formula  system  method  remark  standard deviation over sites of the formation energy at the VBM, charge +2 [eV]  standard deviation over sites of the formation energy at the VBM, charge +1 [eV]
self-trapped holes (a peroxide at charge +2) in amorphous In-Zn oxide (In:Zn = 5:1)  Fermi level at the conduction band minimum, against the perfect film  HSE06 (relaxed in HSE06)  a learned potential made the glass; not checked against measurements, and a related check on crystals missed  0.52  0.19